Simulation summary

Q: What does r2SCAN on HSE06 geometries give for a rhenium substitutional on titanium (Re$_{Ti}$) in tetragonal SrTiO$_{3}$ (charge +1, spin 1, about C1 symmetry, nucleus: Re with 6 O at 1.91 to 2.00 Å, part of the defect and with the most spin) (remark: transition-metal guests' couplings missed their lab check; some of the distortion may be the host's own; the orbital term is left out, and may be large)?
A: The anisotropic ¹⁸⁷Re hyperfine constant b (A∥ = a + 2b) is 94.0 MHz.